DFT (PBEsol) run on SnSi3Ge2N8 (Pm) finished: longitudinal sound velocity vl (polycrystalline) = 7.504 km/s, transverse sound velocity vt of the polycrystalline aggregate = 4.106 km/s, Debye temperature from elastic constants = 595.9 K
DFT (PBEsol) run on ScHfN2 (R-3m, rhombohedral) finished: longitudinal sound velocity vl (polycrystalline) = 7.269 km/s, transverse sound velocity vt of the polycrystalline aggregate = 4.454 km/s, Debye temperature from elastic constants = 653.2 K
DFT-LDA run on Hf2N2Se (Immm, orthorhombic) finished: longitudinal sound velocity vl (polycrystalline) = 4.989 km/s, transverse sound velocity vt of the polycrystalline aggregate = 2.667 km/s, Debye temperature from elastic constants = 346.5 K
HSE06 hybrid DFT run on Y4Pd3PtBi4 (P-43m, cubic) finished: longitudinal sound velocity vl (polycrystalline) = 3.927 km/s, transverse sound velocity vt of the polycrystalline aggregate = 2.156 km/s, Debye temperature from elastic constants = 245.4 K
DFT-LDA run on Li9BiSb2 (Immm, orthorhombic) finished: longitudinal sound velocity vl (polycrystalline) = 4.158 km/s, transverse sound velocity vt of the polycrystalline aggregate = 2.578 km/s, Debye temperature from elastic constants = 330.5 K
r2SCAN meta-GGA run on Mg3BeP2N6 (P1) finished: longitudinal sound velocity vl (polycrystalline) = 10.04 km/s, transverse sound velocity vt of the polycrystalline aggregate = 5.758 km/s, Debye temperature from elastic constants = 884.3 K
SevenNet-0 (machine-learned potential) run on Ba4Ag (Pm-3m, cubic) finished: longitudinal sound velocity vl (polycrystalline) = 2.340 km/s, transverse sound velocity vt of the polycrystalline aggregate = 1.483 km/s, Debye temperature from elastic constants = 127.1 K
DFT (PBEsol) run on ScCo2Ag (P4/mmm, tetragonal) finished: longitudinal sound velocity vl (polycrystalline) = 5.441 km/s, transverse sound velocity vt of the polycrystalline aggregate = 2.914 km/s, Debye temperature from elastic constants = 404.3 K
DFT (PBEsol) run on HfTiZrNi4Sb4 (I-4) finished: longitudinal sound velocity vl (polycrystalline) = 5.101 km/s, transverse sound velocity vt of the polycrystalline aggregate = 2.865 km/s, Debye temperature from elastic constants = 355.5 K
DFT-LDA run on Ba2TiSnSe6 (Fm-3m, cubic) finished: longitudinal sound velocity vl (polycrystalline) = 3.965 km/s, transverse sound velocity vt of the polycrystalline aggregate = 2.023 km/s, Debye temperature from elastic constants = 226.7 K
DFT-LDA run on galena (lead(II) sulfide) (Fm-3m, cubic) finished: longitudinal sound velocity vl (polycrystalline) = 3.756 km/s, transverse sound velocity vt of the polycrystalline aggregate = 2.105 km/s, Debye temperature from elastic constants = 238.9 K [observed: longitudinal speed of sound 3460 m/s (NaCl type), transverse speed of sound 1910 m/s (NaCl type), Debye temperature 227 K (200 K, calorimetric)]
DFT (PBEsol) run on CsRbNaAlH6 (F-43m, cubic) finished: longitudinal sound velocity vl (polycrystalline) = 4.165 km/s, transverse sound velocity vt of the polycrystalline aggregate = 2.550 km/s, Debye temperature from elastic constants = 343.1 K